{"compound": "Ba₂TiPbO₆", "space_group": "Fm-3m, no. 225", "method": "DFT-PBE", "harmonic mean of the directional hole effective masses [m0]": 1.163}
{"compound": "Sr3Bi2O8", "space_group": "R-3m", "system": "on the lattice of Sr3V2O8", "method": "DFT (r2SCAN)", "harmonic mean of the directional hole effective masses [m0]": 0.672}
{"compound": "orthorhombic La₂TiO₅", "system": "uniaxial ε_[100] = -3%, ε⊥ = 0", "method": "DFT-PBE", "harmonic mean of the directional hole effective masses [m0]": 2.318, "total energy per atom referenced to zero strain [meV/atom]": 7.957, "longitudinal stress in uniaxial tension (+) or compression (−) [GPa]": -5.130}
{"compound": "Sc₂In₂GaN₅", "space_group": "R3m, no. 160", "system": "uniaxial ε_[0001] = +3%, ε⊥ = 0", "method": "DFT (r2SCAN)", "harmonic mean of the directional hole effective masses [m0]": 0.477}